Calculated properties

DFT-LDA predicts that Ca2AuInO4 (P4/mmm) has a near-Fermi-level density of states (DOS, window half-width ≈ 0.2 eV) of 0.147 states/eV per atom.